DFT results

formula & space group & system & functional & result \\
\hline
TiTaP2 & R-3m, rhombohedral & - & r²SCAN & ρ 7.20 g/cm3; energy relative to the most stable decomposition products 406 meV/atom; cohesive energy per atom 5.62 eV/atom; D(EF) 0.59 per eV per atom \\
Ta3Co2Si & Fd-3m, cubic & - & r²SCAN & ρ 13.40 g/cm3; energy relative to the most stable decomposition products 72 meV/atom; cohesive energy per atom 6.66 eV/atom; D(EF) 0.75 per eV per atom \\
YbBe2N2 & I4/mcm & - & r²SCAN & ρ 7.02 g/cm3; cohesive energy per atom 5.11 eV/atom \\
LaRh2As & Pnma, orthorhombic & - & r2SCAN+rVV10 & ρ 9.41 g/cm3; energy relative to the most stable decomposition products 63 meV/atom; cohesive energy per atom 5.67 eV/atom; D(EF) 0.47 per eV per atom \\
InAsO4 & Cmcm & - & r²SCAN & ρ 5.36 g/cm3; energy relative to the most stable decomposition products -80 meV/atom; cohesive energy per atom 4.37 eV/atom \\
MnAl3Cr4O12 & P-1, triclinic & - & r2SCAN+U & ρ 4.77 g/cm3; energy relative to the most stable decomposition products 34 meV/atom \\
LiCu5As2Se8 & P-4 & - & r²SCAN & ρ 5.30 g/cm3; energy relative to the most stable decomposition products 14 meV/atom; cohesive energy per atom 3.23 eV/atom; D(EF) 0.14 per eV per atom \\
Rh2BiSb & P21/m, monoclinic & - & r2SCAN+rVV10 & ρ 11.24 g/cm3; energy relative to the most stable decomposition products -3 meV/atom; cohesive energy per atom 4.62 eV/atom; D(EF) 0.42 per eV per atom \\
Cr3C14Te6 & P-3, trigonal & - & r²SCAN & ρ 4.45 g/cm3; energy relative to the most stable decomposition products 24 meV/atom; cohesive energy per atom 5.81 eV/atom; D(EF) 0.17 per eV per atom \\
W10Mo5Tc3SnSb & Amm2, orthorhombic & without spin polarization & r2SCAN+rVV10 & ρ 14.47 g/cm3; cohesive energy per atom 6.99 eV/atom; D(EF) 0.469 per eV per atom \\
Li8SrPb3Ge4S16 & I-4m2, tetragonal & - & r²SCAN & ρ 3.88 g/cm3; energy relative to the most stable decomposition products 1 meV/atom; cohesive energy per atom 3.75 eV/atom \\
Ti5Hg3B4CN & P3m1 & - & r²SCAN & ρ 8.85 g/cm3; energy relative to the most stable decomposition products 42 meV/atom; cohesive energy per atom 5.33 eV/atom; D(EF) 0.34 per eV per atom \\
BiPdO4 & Cmmm, orthorhombic & - & r²SCAN & ρ 8.33 g/cm3; energy relative to the most stable decomposition products 128 meV/atom; cohesive energy per atom 3.67 eV/atom; D(EF) 0.41 per eV per atom \\
LiTi4S8 & F-43m, cubic & - & r²SCAN & ρ 3.02 g/cm3; energy relative to the most stable decomposition products 22 meV/atom; cohesive energy per atom 4.92 eV/atom; D(EF) 0.43 per eV per atom \\
Mg5Pt11Ge2 & P4/mmm, tetragonal & - & r²SCAN & ρ 14.10 g/cm3; cohesive energy per atom 5.05 eV/atom; D(EF) 0.28 per eV per atom \\
K8Bi3Pa5O24 & P4/m, tetragonal & - & r²SCAN & ρ 6.57 g/cm3; energy relative to the most stable decomposition products 19 meV/atom; cohesive energy per atom 5.41 eV/atom \\
MgAuIn & F-43m, cubic & - & GGA-PBEsol & ρ 8.41 g/cm3; energy relative to the most stable decomposition products -8 meV/atom; D(EF) 0.39 per eV per atom \\
Mg2Ti3Pt23 & R-3m, rhombohedral & - & r²SCAN & ρ 18.33 g/cm3; energy relative to the most stable decomposition products 44 meV/atom; cohesive energy per atom 5.88 eV/atom; D(EF) 0.91 per eV per atom \\
CsLiNi12Sb2O18 & C2/m, monoclinic & - & r2SCAN+U & ρ 5.77 g/cm3; energy relative to the most stable decomposition products 31 meV/atom \\
Pd2Cu12AgAu9 & P4mm & - & r²SCAN & ρ 13.83 g/cm3; energy relative to the most stable decomposition products 30 meV/atom; cohesive energy per atom 3.75 eV/atom; D(EF) 0.27 per eV per atom \\
Zn3Sb2As2O6F6 & Fmm2, orthorhombic & - & r2SCAN+rVV10 & ρ 5.11 g/cm3; energy relative to the most stable decomposition products 9 meV/atom; cohesive energy per atom 4.02 eV/atom \\
Hf2SnSiO8 & I-42m, tetragonal & - & r²SCAN & ρ 8.31 g/cm3; cohesive energy per atom 6.62 eV/atom \\
Li6Cu4Zn4BeSi5S20 & I-4, tetragonal & - & r²SCAN & ρ 3.06 g/cm3; energy relative to the most stable decomposition products 14 meV/atom; cohesive energy per atom 3.90 eV/atom \\
Ti5N4 & P-1, triclinic & - & r²SCAN & ρ 5.20 g/cm3; energy relative to the most stable decomposition products 5 meV/atom; cohesive energy per atom 6.55 eV/atom; D(EF) 0.46 per eV per atom \\